Computed values

optB86b-vdW on r2SCAN geometries predicts that Bi diffusing by the vacancy mechanism in hexagonal MoC (space group P-6m2, #187) (Mo sublattice, paired with V_Mo, rich limits at the elemental references or the onset of spontaneous vacancy formation, other compounds not considered) (remark: the same calculation in r2SCAN missed its lab check; diffusion in real samples may be far faster) has an activation energy of diffusion with equilibrium vacancies, Mo-rich of 8.35 eV and an activation energy of diffusion with equilibrium vacancies, C-rich of 7.90 eV.
PBEsol on r2SCAN geometries predicts that Pt on Ru's site in amorphous Ru50Ta50 (mean over sites) (remark: not checked against measurements; a learned potential made the glass; only 2 sites gave a value) has an E_sub (vs. bulk Pt and bulk Ru) of -0.76 eV.
DFT-r2SCAN predicts that a Si3≡Si• dangling bond near the SiO2/Si(001) interface, model 3 (0.8 Å into the Si from interface 2, total charge 0, reaction: Si• + HF → Si-F + H) (remark: one path at one site in one model; the released atom ends up bonded, not free; the products have a lower arrangement; only H's modes are counted; not checked against measurements) has a ZPE correction to the forward barrier (H) of -0.183 eV, a ZPE(TS) − ZPE(initial state), D isotope of -0.129 eV, a ZPVE correction to the reverse reaction barrier with H of -0.064 eV, a ΔZPE‡_rev (D) of -0.045 eV, a zero-point energy correction to the reaction energy, with hydrogen of -0.119 eV and a zero-point vibrational energy (ZPVE) correction to the energy of reaction, deuterium case of -0.084 eV.
RPBE//rev-vdW-DF2 gives the reaction Co(Me-amd)* → Co* + Me-amd* on Co/Si-terminated CoSi2(110) (Me-amd: N,N'-dimethylacetamidinate) an activation barrier relative to the adsorbed reactant of 0.59 eV.
rev-vdW-DF2 on r2SCAN+rVV10 geometries gives the reaction Si-H + NH3 → Si-NH2 + H2 of one molecule with one Si-H bond in Si-rich hydrogenated amorphous silicon nitride (a-SiN:H, 13 at.% H, Si52N56H16 supercell) (r(Si–H) = 1.49 Å, one bond selected for low E_TS, attacked Si CN = 2 (H) + 2 (N), leaving H CN = 1 (Si)) (remark: barely checked against measurements; the glass is a bond-switching model; other bonds change too; probably about 0.2 eV too low, to judge by coupled cluster on molecules) a transition state energy E_TS (referenced to the free gas and pristine glass) of 0.75 eV and an energy barrier relative to the most stable pre-reaction complex at the bond of 0.93 eV.
DFT-HSE06 predicts that a F-on-O substitution next to a La-on-Zr substitution in HfZrO4 (space group Pc, #7) (polar orthorhombic phase, Hf and Zr in alternate (001) planes, charge +1, spin 1/2, on the O site with 2 Hf and 1 Zr at a mean 2.11 Å, about C1 symmetry, nucleus: Hf with 7 O at 2.01 to 2.33 Å, 2.09 Å from the atom with the most spin) (remark: a lower, rearranged state exists) has a Voronoi spin population of the atom of -0.012 electrons, a spin-up minus spin-down s occupation in the atom's PAW sphere of -0.001 electrons, a net p-electron spin within the atom's projector augmented-wave sphere of -0.001 electrons and a N_d↑ − N_d↓ in the atom's PAW sphere of -0.011 electrons.
rev-vdW-DF2 gives the reaction Al(iPr-amd)(C2H5)2* → Al(iPr-amd)(C2H5)* + C2H5* on Al/Cu-terminated θ-CuAl2(101) (iPr-amd: N,N'-diisopropylacetamidinate) (remark: this method puts whole depositions too far uphill) a ΔE of reaction with adsorbates at infinite separation of -0.55 eV.
r2SCAN ΔSCF predicts that a Be-on-Ga substitution next to a C-on-O substitution in β-Ga2O3 (space group C2/m, #12) (charge +3, on the Ga site with 6 O at 1.94 to 2.07 Å and the O site with 4 Ga at 1.87 to 2.07 Å, atom: Be with 4 O at 1.56 to 1.82 Å and 2 Ga at 2.53 Å, part of the defect) (remark: such values missed their lab check, which had only other elements; functionals differ on Be's initial-state shifts) has an initial-state component of the Be 1s XPS chemical shift, referenced to beryllium substituting for gallium in the -1 charge state of 2.21 eV and a final-state contribution to the Be 1s core-level shift relative to Be on the Ga site in charge state -1 of -0.06 eV.
DFT-r2SCAN predicts that an O atom (bonded to 3 In and 1 Ga; 3.83 Å from the defect) at two interstitial H from a split H2 (charge 0; as one H on metal and a hydroxyl; the metals nearest to either H are In at 1.8 Å, Ga at 2.3 Å, In at 2.7 Å, In at 2.7 Å and In at 2.8 Å) in non-crystalline In-Ga oxide of metal composition In:Ga = 1:1 (remark: not checked against measurements; a learned potential made the glass; with the core hole its sign may differ) has an initial-state O 1s core-level shift (CLS) from the mean O binding energy in the defect-free film of 0.84 eV and a ΔE_B(O 1s, initial state) with respect to the same site in the defect-free cell of 0.21 eV.
ωB97M-V//ωB97X-D3(BJ) predicts that the protonolysis reaction CrO2Cl2(g) + H2O2(g) → CrO2(OOH)Cl(g) + HCl(g) (remark: this method missed its lab check on activation energies) has an enthalpy of the singlet transition state relative to the separated reactants at 298 K of 70.5 kJ/mol.
DFT-PBEsol gives antipolar orthorhombic (Pbca) ZrO2 doped with 12.5 cat.% Ti (in-plane lattice fixed to the polar phase's (001) plane at -2% biaxial strain, most stable orientation of this phase, one Zr28Ti4O64 special quasirandom structure) (remark: not checked against measurements) an energy referenced to the polar Pca21 film of -26.2 meV per formula unit.
DFT-PBEsol predicts that indium at the coincidence-lattice interface of molybdenum (110) with the (0001) face of β-phase Si3N4 (A = 1.05 nm² per solute, coincidence lattice of 15:2 surface meshes, azimuthal rotation 19.5°, Si3N4 strained by 3.6% and 1.5%) (remark: the same calculation in r2SCAN missed its lab check; an idealized interface, with no sites tried inside the Si3N4; the fracture surfaces are metastable) has a Rice-Wang change in work of separation per solute atom, solute on the Mo fracture surface (negative if embrittling) of -1.17 eV.
DFT-r2SCAN gives bulk diffusion of As in fcc Ir (remark: this method missed its lab check) an energy difference between substitutional As and the most stable state of As there of 0.00 eV and an E(As_Ir + V_Ir pair) − E(most stable As state there) of 1.03 eV.
transition-state theory on r2SCAN+rVV10 predicts that the reaction O-ZnMe* + H2O → O-Zn(OH)* + CH4 (co-reactant's ligand exchange; following O-H* + ZnMe2 → O-ZnMe* + CH4; the grafted Zn is bonded to one O and one OH of the surface) on wurtzite ZnO(0001) with a bridging hydroxyl coverage of 5.6 OH/nm² (surface supercell of 1.08 nm²) (remark: this method missed its lab check on barriers; a lower path may exist; the barrier may be largely the molecule's release from another site; the polar slab has an unscreened field) has a log10 of the gas-surface reaction rate in s⁻¹ per free site at a reactant gas pressure of 1 Torr and 300 °C of 1.0, a log10 of the gas-surface reaction rate in s⁻¹ per free site at a reactant gas pressure of 1 Torr and 400 °C of 1.1, a base-10 logarithm of the rate constant (s⁻¹) at 100 °C, with the adsorbed state as the initial state of -3.0, a base-10 logarithm of the rate constant (s⁻¹) at 200 °C, with the adsorbed state as the initial state of 0.3, a base-10 logarithm of the rate constant (s⁻¹) at 300 °C, with the adsorbed state as the initial state of 2.5 and a base-10 logarithm of the rate constant (s⁻¹) at 400 °C, with the adsorbed state as the initial state of 4.1.
harmonic transition-state theory on rev-vdW-DF2 predicts that the dissociation of adsorbed TiI4 into adsorbed TiI3 and I on the H-covered, Al-terminated Al3Ti(110) surface (17.1 H nm⁻²) (A = 1.4 nm²) (remark: this method missed its lab check on clean surfaces' barriers; the surface itself rearranges; the layer rearranges into a higher form than its reference, and a lower one may exist; an adsorbed state may be short-lived; it may split as it lands; the search may have missed a lower arrangement of the layer; may be too fast, as any rise to the separated fragments isn't counted) has a lg(k_fwd/s⁻¹) at 200 °C of 10.7, a lg(k_fwd/s⁻¹) at 300 °C of 11.0 and a lg(k_fwd/s⁻¹) at 400 °C of 11.2.
rev-vdW-DF2//r2SCAN+rVV10 predicts that the etch step Cl2(g) → Cl (on the site's neighbour Si) + Cl (on the site's own Si), with the surface's Si-Si parted (the first reaction of Cl2 near the Si-Si back bond of (*Si)(*SiH)2SiH) on Si(110):H (1 H per top Si) (in-plane cell area of 1.25 nm²) (remark: r2SCAN+rVV10 missed its lab check on barriers; another bond may react more easily) has an activation barrier relative to the adsorbed reactants of 0.47 eV, a ΔE‡ measured from the separated reactants of 0.23 eV, a backward activation energy E_a,b of 2.60 eV and an overall barrier height (largest energy of any state relative to any preceding state) of 0.47 eV.
r2SCAN+rVV10 gives an N DB with three Ga back bonds near the Al2O3/(0001) GaN interface (1.0 Å into the GaN from interface 2, the N face, (000-1), of GaN against Al2O3, total charge 0, reaction: N-H + H′2 → N-H′ + HH′) (remark: one path at one site in one model; not checked against measurements) a barrier for the forward reaction of 3.09 eV, an energy of the transition state relative to the final state of 3.09 eV and a ΔE_rxn of 0.00 eV.
DFT-r2SCAN predicts that Cu diffusion along the fcc-Rh (001) Σ5 twist grain boundary (remark: this method missed its lab check; may depend on the cell's width) has a ΔE_seg (reference: most stable solute site in bulk Rh, negative = segregation favored) of -0.21 eV.
DFT-HSE06 gives a F-on-O substitution next to a Ge-on-La substitution in hexagonal La2O3 (space group P-3m1, #164) (most stable geometry for each charge state) (remark: its two charges lie on unlike sites or axes; not checked against measurements) an E(+2/0) - E_VBM of 3.37 eV, a pressure coefficient of the (+2/0) transition level relative to the valence band maximum of 10 meV/GPa and a ∂(E_CBM − ε(+2/0))/∂P of -4 meV/GPa.
rev-vdW-DF2//r2SCAN+rVV10 predicts that the reaction HI(g) → I(surface) + 1/2 H2(g) on I-covered TiN(100) at a coverage of 11.2 I atoms/nm², starting from the clean surface (cell area 0.71 nm²) (remark: not checked against measurements; a rebuilt layer, which a real surface needn't reach) has an avg. reaction energy, zero to current coverage of -0.83 eV.
ωB97X-D3(BJ) predicts that the transition state for the gas-phase protolysis reaction MoO2Br2 + PH3 → MoO2(PH2)Br + HBr (reaction path with 2S+1 = 1) has a H-Br distance (forming bond) of 1.57 Å and a H–Br Mayer bond order (forming bond) of 0.64.
r2SCAN+rVV10 gives bare Ta(110) following oxygen adsorption, 19.6 × 10¹⁴ cm⁻² O added (cell area 0.92 nm²) (remark: a rebuilt layer, which a real surface needn't reach; from a provisional projection) an average ICOHP(O–Ta) (added O bound to 5 Ta, one or more of which sit over 0.6 Å above it) of -3.33 eV and an average ICOBI-derived bond order between added O and its bonded Ta neighbors (5 in all, at least one more than 0.6 Å above it) of 0.37.
DFT-PBEsol predicts that random substitution of silicon by tin in orthorhombic TiSi2 (space group Fddd, #70) (concentration 18% on the silicon sublattice, 11.9 per 100 sites overall) has a N(E_F) of 0.40 states/(eV atom).
HISS predicts that interstitial Ru in zinc-blende GaAs (total spin moment of 0 μB in the +2 charge state and 1 μB in the +1 charge state) (remark: such values missed their lab check) has a vertical emission energy for radiative capture of an electron by the defect in charge state +2 of 1.28 eV, a vertical photoionisation energy for electron release from charge state +1 of 1.70 eV and a vertical optical ionization energy, hole to the valence band, initial charge state +2 of 0.44 eV.
ωB97M-V//r2SCAN+rVV10 predicts that the etch step (*GeH)(*Si)2Si(OH) + HBr(g) → (*GeH)(*Si)SiBr(OH) + *SiH (HBr breaking the Si-Si back bond) on Si0.5Ge0.5(100), with OH on each dimer's Si and H on its Ge, on alternate sides of the row (at a site where one Si atom starts bonded to O at 1.66, Si at 2.35, Si at 2.37, Ge at 2.47 Å, 1.22 nm² cell) (remark: not checked against measurements; one random arrangement of the alloy) has an E_ads of the reactant prior to reaction (more negative = stronger binding) of -0.38 eV and an energy of reaction at the most stable site found, referenced to the separated reactants of -0.78 eV.
ωB97X-D3(BJ) predicts that an intermediate local minimum on the PES of the gas-phase insertion RhCl(CO)2 + GeH2 → Rh(GeH2Cl)(CO)2 (multiplicity 1, old and new bonds coexisting, off-pathway) has an interatomic distance R(Rh-Cl) for the bond cleaved during the reaction of 2.37 Å, a Rh-Cl MBO (bond broken on reaction) of 0.48, a Rh–Ge distance (bond formed in the reaction) of 2.82 Å, a Rh-Ge Mayer bond order (bond formed by the reaction) of 0.28, a Ge–Cl distance (bond formed in the reaction) of 2.35 Å and a Ge-Cl Mayer bond order (bond formed by the reaction) of 0.63.
CCSD(T)//ωB97X-D3(BJ) gives the protonolysis reaction SiClI3(g) + HI(g) → SiI4(g) + HCl(g) a ΔH_rxn at 298 K of 9.1 kJ/mol.
harmonic transition-state theory on optB88-vdW//rev-vdW-DF2 predicts that the transfer of one hydrogen atom from SiHCl3* to the surface, leaving SiCl3*, on NiSi(111) (Ni/Si-terminated, 1.7 preadsorbed CH2CHCH2/nm²) (A = 1.16 nm²) (remark: the same calculation in rev-vdW-DF2 missed its lab check on clean surfaces' barriers; any barrier to entering the layer is left out; may be too fast, as any rise to the separated fragments isn't counted) has a log10 of the unblocked reaction probability per gas-surface encounter at 300 °C (no blocking by the layer) of -1.5.
r2SCAN+rVV10 gives the band of the O-H stretch of hydrogen-bonded OH bonded to two Hf (the lower in wavenumber of 2 such; one mode per cell) at the reacting site after the step N-H* + MoO2Cl2 → N-MoO2Cl* + HCl on aminated m-HfO2(001) carrying 3.8 μ2-NH2 and 3.8 μ2-OH per nm² (simulation cell of 1.1 nm²) (remark: not checked against measurements; the product may have lower forms) a per-cell infrared absorption intensity for light polarized normal to the surface of 1.6 km/mol.
ωB97M-V//ωB97X-D3(BJ) gives the gas-phase dissociation SiF3(hmds)⁻ → SiF3⁻ + hmds (hmds: bis(trimethylsilyl)amido) (remark: not checked against measurements; the ion is at best metastable; a dipole-bound anion wouldn't show in this basis) a dissociation energy D_0 of 2.10 eV.
LAK on r2SCAN geometries predicts that an O atom (bonded to 2 In and 1 Ga; 3.35 Å from the defect) at an O vacancy holding one H (charge +1; as H on metal; the missing O was bonded to 3 In; nearest metals In at 2.1 Å, In at 2.2 Å, In at 2.2 Å, In at 3.0 Å and In at 3.5 Å) in amorphous phase of In-Ga-Zn-O with 4:1:1 cation stoichiometry (remark: such values missed their lab check; a learned potential made the glass) has an oxygen-17 quadrupolar coupling C_Q of 5.43 MHz.
HSE06 on r2SCAN geometries gives an In atom (bonded to 5 O; to 6 O without the defect; 3.05 Å from the defect) at interstitial H (charge +1; as a hydroxyl; nearest metals Ga at 2.4 Å, Ga at 2.5 Å, In at 3.0 Å, Ga at 3.2 Å and Ga at 3.3 Å) in non-crystalline In-Ga oxide of metal composition In:Ga = 1:2 (remark: such values missed their lab check, which had only other elements; a learned potential made the glass; includes a lasting rearrangement of the glass) a ¹¹⁵In quadrupole coupling C_Q (eQV_zz/h) of 263 MHz.